Calculated properties

Crystal, Symmetry, Method, Bulk modulus [GPa]
Ge1 In2 O1, #166, MACE-MPA-0 (machine-learned potential), 55